First-principles data

Q: What does DD-RSH-CAM give for a C-on-B substitution in Al₇BN₈ in Cm (chemically ordered alloy)?
A: The distance from the C atom to its nearest neighbour, N (charge -3) is 1.59 Å and the displacement of the C atom from the lattice site (charge -3) is 0.98 Å.